First-principles data

formula; space group; system; functional; remark; result
Fe₂PtNi(100) surface; #119; film 5.5 angstroms in thickness; HSEsol; -; "density of electronic states g(E) within roughly 0.2 eV on either side of the Fermi level 0.230 states/eV per atom; electron spin polarization in an energy window around EF 0.92 %; largest on-site spin moment 3.427 μB"
Mn4AuC2As; P-6m2; (11-20) surface, 5.9 Å film; r2SCAN+rVV10; doubtful: it includes the strain energy of another functional's geometry; surface formation energy 1.79 J m⁻²
Fr₂Se₃(110) surface; #36; film 6.5 angstroms in thickness; r²SCAN; -; electron affinity χ 2.15 eV
Hg2Zn3S3Se2; R3m; neutral Zn interstitial, 40-atom cell, from the pure elements; SevenNet-0 (machine-learned potential); -; E_form 1.15 eV
KAu₃Sn₃(100) surface; #59; film 11.6 angstroms in thickness; r²SCAN; -; surface formation energy 0.48 J m⁻²
Sn₃S₅Se; #157; -; HSE06+D3; -; "calculated direct band gap 2.425 eV; mh* (harmonic average over directions) 3.632 mₑ"
LaCrAs2; -; (11-20) film, about 8 Å thick (on the ordered crystal's own axes), with Y for the outermost La; HSEsol; -; calculated VBM–CBM gap 0.00 eV
ordered Ga₀.₇Al₀.₃(100) surface; #12; film 14.8 angstroms in thickness; HSE; doubtful: it includes the strain energy of another functional's geometry; surface formation energy 0.69 J m⁻²
KHgS(001) surface; #12; film 7.1 angstroms in thickness; optB88-vdW; doubtful: it includes the strain energy of another functional's geometry; surface formation energy 0.29 J m⁻²
La₂PtPd₅; #55; neutral La monovacancy, relative to the pure elements, supercell of 32 atoms; GGA-PBEsol; -; E_form 5.51 eV
Fe₄CoGe₂; #166; neutral Ge on the Fe site (next to 1 Co, 9 Fe and 4 Ge), simulation box of 28 atoms; HSE; doubtful: the cells may be in different spin or electronic states, so their differences needn't come from the stated change; "density of electronic states g(E) within roughly 0.4 eV on either side of the Fermi level 0.300 states/eV per atom; electron spin polarization in an energy window around EF -30.09 %; total spin moment per cell 45.87 μB"
NbSi₄C₅; #119; B at the C position (site 2 of 3), 1/25 substitution; GFN1-xTB (tight binding); -; density of electronic states g(E) within roughly 0.4 eV on either side of the Fermi level 0.381 states/eV per atom
Hf₂TiVO₈; #47; Ta at the Hf position (site 1 of 2), 1/6 substitution; r2SCAN-L; -; "density of electronic states g(E) within roughly 0.4 eV on either side of the Fermi level 0.243 states/eV per atom; electron spin polarization in an energy window around EF 73.17 %; total spin moment per cell 4 μB; largest on-site spin moment 1.334 μB"
A15 Nb₃Ir; -; Cr at the Nb position, 1/24 substitution; r²SCAN; -; "density of electronic states g(E) within roughly 0.4 eV on either side of the Fermi level 0.689 states/eV per atom; electron spin polarization in an energy window around EF 3.43 %; largest on-site spin moment 2.424 μB"
BiSbO4; I41/a; -; r²SCAN; -; heat of formation -1.39 eV/atom
SnMoPtSe₆; #8; -; vdW-DF2; -; density of electronic states g(E) within roughly 0.4 eV on either side of the Fermi level 0.484 states/eV per atom
LaRh2Zn5; Immm; -; GGA-PBEsol; -; calculated VBM–CBM gap 0.00 eV
Mo₅Ag(100) surface; #10; film 5.3 angstroms in thickness; r2SCAN+SOC; doubtful: it includes the strain energy of another functional's geometry; surface formation energy 2.66 J m⁻²
Ba₂VS₄; #11; In at the vanadium position, 1/4 substitution; GGA-PBEsol; -; "density of electronic states g(E) within roughly 0.4 eV on either side of the Fermi level 0.338 states/eV per atom; electron spin polarization in an energy window around EF 69.58 %; total spin moment per cell 2 μB; largest on-site spin moment 0.661 μB"
Ca2Zn7In; P-4m2; -; GGA-PBEsol; -; heat of formation -0.22 eV/atom
Cu7Ge; Fm-3m; Bi substituting for Ge, 1 in 4; r²SCAN; doubtful; density of electronic states g(E) within roughly 0.4 eV on either side of the Fermi level 0.305 states/eV per atom
Hf₂FeIn(110) surface; #123; film 6.4 angstroms in thickness; mBEEF; doubtful; density of electronic states g(E) within roughly 0.2 eV on either side of the Fermi level 0.960 states/eV per atom
Sr₃TiO₅; #140; Rb at the Sr position (10-fold site), 1/12 substitution; BLYP; doubtful: it includes the strain energy of another functional's geometry; energy of substitution 3.32 eV
MgCuIn₄; #140; Ag at the Mg position, 1/4 substitution; r2SCAN+rVV10; -; energy of substitution 0.11 eV